First-principles data

Zn₄S₂SeTe (Ama2, No. 40)
functional: PET-OMAD-S (machine-learned potential)
B_0: 63 GPa